First-principles data

Formula	Symmetry	Functional	Remark	Result
Ni<sub>2</sub>Sc<sub>7</sub>Te<sub>2</sub>	#44	DFT-r2SCAN	-	negative of the reaction energy for H<sub>2</sub> uptake 2.24 eV per molecule; relative mass taken up as H<sub>2</sub> in the first step 0.59 %
Sc2NiSi	P21/m	DFT-r2SCAN	the crystal is unstable	negative of the reaction energy for H<sub>2</sub> uptake 2.64 eV per molecule